Simulation summary

| compound | space group | method | result |
|---|---|---|---|
| magnesium nickel cobalt oxide (MgNiCo5O12) | P1, #1 | r2SCAN+U+rVV10 | formation energy relative to the convex hull 139 meV/atom; calculated density 5.11 g cm⁻³ |
| Mn2AsTe | P-6m2, #187 | r2SCAN | shear modulus G 22.0 GPa; modulus of elasticity 59.3 GPa; Poisson's ratio 0.35; calculated density 6.22 g cm⁻³; bulk modulus of elasticity 64.5 GPa; universal anisotropy index A^U 0.00 |
| (NO2)SbF6 | Cmmm | r2SCAN+rVV10 | electron effective mass along the b axis 5.1 mₑ; electron effective mass me* along the a direction 8.2 mₑ |
| KSrAsO4·8H2O | I41md, #109 | r2SCAN | NN H–O separation 0.98 Å; NN As–O separation 1.70 Å; NN Sr–O separation 2.62 Å; NN K–O separation 2.77 Å |
| cesium lead bromide (CsPb3Br7) | C2/m, #12 | r2SCAN+rVV10 | Vzz at the Cs nucleus -7.70 ×10²¹ V/m²; asymmetry parameter of the electric field gradient at Cs 0.16; unsigned quadrupole coupling constant (QCC) of Cs 0.638 MHz; frequency of the uppermost Cs NQR line 0.136 MHz |
| Tl3ZrF7 | R3m | r2SCAN | shear modulus G 9.6 GPa; modulus of elasticity 26.2 GPa; Poisson's ratio 0.36; calculated density 6.69 g cm⁻³; bulk modulus of elasticity 31.5 GPa; universal anisotropy index A^U 2.6 |
| copper zinc tungsten oxide (CuZn2WO6) | P1, #1 | HSE06 | theoretical minimum direct energy gap 3.57 eV; theoretical SOC-corrected band gap 3.44 eV |
| BaAg2In2 intermetallic | I4/mmm, #139 | r2SCAN | D(EF) 0.44 per eV per atom |
| TaWZn4 intermetallic | F-43m, #216 | r2SCAN | wavelength at the reflectance minimum 580 nm; reflectivity at the bottom of the spectral dip 47 % |
| lanthanum zinc arsenide (LaZn3As3) | P63/m, #176 | r2SCAN+rVV10 shifted to the HSE06 gap | long-wavelength limit of the optical refractive index n∞ 3.50; electronic dielectric constant 12.3; real part of the complex refractive index at 589 nm 4.11; static electronic birefringence 0.109; birefringence at 589 nm 0.451; direct absorption onset at α = 1 μm⁻¹ 1.25 eV |
| lanthanum palladium gold silicide (La2Pd3AuSi4) | P-4m2, #115 | r2SCAN | Vzz at the La nucleus 3.14 ×10²¹ V/m²; asymmetry parameter of the electric field gradient at La 0.29; unsigned quadrupole coupling constant (QCC) of La 15.6 MHz; frequency of the uppermost La NQR line 3.32 MHz |
| CaPd5Au7 intermetallic | Imm2, #44 | r2SCAN | D(EF) 0.42 per eV per atom |